PBE run on wurtzite AlSb (space group P63mc) finished: lowest zone-centre optic mode frequency (negative when imaginary) = 47.34 cm^-1
LDA run on molybdenum ditelluride, 2D form, biaxially strained in plane by +1% finished: lowest zone-centre optic mode frequency (negative when imaginary) = 119.3 cm^-1
r²SCAN run on ThOs2B2 (space group Fddd) finished: lowest zone-centre optic mode frequency (negative when imaginary) = 58.00 cm^-1
PBE run on wurtzite zinc sulfide (space group P6_3mc) finished: lowest zone-centre optic mode frequency (negative when imaginary) = 70.25 cm^-1, one-third of the trace of the high-frequency dielectric tensor = 5.869, orientationally averaged refractive index in the long-wavelength limit = 2.423, birefringence (ne − no) = 0.025; vs expt.: ZnS (phase not stated): refractive index 2.26 (at 3000 nm); ZnS (wurtzite, P63mc): size of the birefringence 0.004 (single crystal, at 1400 nm); ZnS (zincblende, F-43m): electronic permittivity 5
PBE run on AlB2-type lutetium disilicide, +1.5% equibiaxial strain in (0001), other strain components zero finished: lowest zone-centre optic mode frequency (negative when imaginary) = 142.5 cm^-1
LDA run on Pb3Si2C (space group I-4m2) finished: lowest zone-centre optic mode frequency (negative when imaginary) = 35.12 cm^-1
PET-OMAD-S (machine-learned potential) run on silicon dicarbide (space group P-3m1), +1% biaxial strain parallel to (0001) finished: lowest zone-centre optic mode frequency (negative when imaginary) = 184.9 cm^-1
PBE run on Sn2SeTe (space group R-3m) finished: lowest zone-centre optic mode frequency (negative when imaginary) = -45.05 cm^-1
MACE-MPA-0 (machine-learned potential) run on FeCoPt (space group P3m1) finished: lowest zone-centre optic mode frequency (negative when imaginary) = 83.21 cm^-1
MACE-MPA-0 (machine-learned potential) run on YFe2CoH6 (space group Amm2) (remark: doubtful: it relaxed to a cell whose proportions differ from the given one's by over 8%) finished: lowest zone-centre optic mode frequency (negative when imaginary) = 42.05 cm^-1
rev-vdW-DF2 run on Ge2Si (space group I-4m2) finished: lowest zone-centre optic mode frequency (negative when imaginary) = 78.16 cm^-1
SevenNet-0 (machine-learned potential) run on L10 TiGa (space group P4/mmm), +2.4% biaxial strain in the (001) plane finished: lowest zone-centre optic mode frequency (negative when imaginary) = 155.1 cm^-1
MACE-MPA-0 (machine-learned potential) run on InGaP2 (space group P3m1) finished: lowest zone-centre optic mode frequency (negative when imaginary) = 68.73 cm^-1
SevenNet-l3i5 (machine-learned potential) run on In2GaPAs2 (space group P3m1) finished: lowest zone-centre optic mode frequency (negative when imaginary) = 52.91 cm^-1
r²SCAN run on 2H-copper scandium oxide (space group P6_3/mmc) finished: lowest zone-centre optic mode frequency (negative when imaginary) = 54.57 cm^-1
r²SCAN run on MoNi (space group P4/mmm), +1.6% equibiaxial strain in (001), other strain components zero finished: lowest zone-centre optic mode frequency (negative when imaginary) = 170.8 cm^-1
PBE+D3(BJ) run on ReSSe (space group P63mc) finished: lowest zone-centre optic mode frequency (negative when imaginary) = 24.93 cm^-1
PBE run on ScInN2 (space group P3m1) finished: lowest zone-centre optic mode frequency (negative when imaginary) = 120.5 cm^-1, one-third of the trace of the high-frequency dielectric tensor = 6.964, orientationally averaged refractive index in the long-wavelength limit = 2.639
PBEsol run on YBiSbO4Br (space group I4/mmm), -0.75% biaxial strain in the (001) plane finished: lowest zone-centre optic mode frequency (negative when imaginary) = 65.10 cm^-1
PET-MAD-S 1.6 (machine-learned potential) run on Ga5InN4As2 (space group P3m1) finished: lowest zone-centre optic mode frequency (negative when imaginary) = 27.06 cm^-1
PET-OMat-S (machine-learned potential) run on Ge5C3 (space group P-43m), uniaxial strain ∥ [001]: +1% finished: lowest zone-centre optic mode frequency (negative when imaginary) = 137.0 cm^-1
MACE-MPA-0 (machine-learned potential) run on Mn5ZnO8 (space group F-43m) finished: lowest zone-centre optic mode frequency (negative when imaginary) = -310.2 cm^-1
revPBE run on L12 Pd3Au (space group Pm-3m) finished: lowest zone-centre optic mode frequency (negative when imaginary) = 109.0 cm^-1
SevenNet-l3i5 (machine-learned potential) run on MoSi2-type Hf2Cu (space group I4/mmm), +0.8% biaxial strain in the (001) plane finished: lowest zone-centre optic mode frequency (negative when imaginary) = 95.51 cm^-1